Simulation summary

Compound & Space group & Case & Theory & Result \\
\hline
Au$_2$SnSb & R-3m & - & MACE-MPA-0 (machine-learned potential) & E$_{form}$ -0.10 eV/atom \\
Zn$_2$STe & P3m1 & - & optB88-vdW & V/N 25.0 Å3/atom \\
Li$_2$CdSnSe$_4$ & I-42m & - & DFT (PBEsol) & E$_{form}$ -0.76 eV/atom \\
SmIr$_2$Ge$_2$ & I4/mmm & - & hybrid DFT (HSE06) & calculated band gap 0.00 eV \\
XeF2 & I4/mmm & at 2 GPa & HSE06+BSE & E$_B$ of the lowest-lying direct exciton 2.724 eV; energy of the first bright exciton 3.190 eV \\
ZrFe2Ga & Fm-3m & - & DFT (PBEsol) & Debye characteristic temperature from elastic data 455.4 K \\
Ag$_2$SiS$_3$ & Cc & - & DFT (PBEsol) & calculated smallest valence-to-conduction band gap at the same k-point 1.256 eV \\
RuCuAl2 & P63mc & - & MACE-MPA-0 (machine-learned potential) & lowest Γ-point phonon frequency excluding acoustic modes (imaginary reported as negative) 71.71 1/cm \\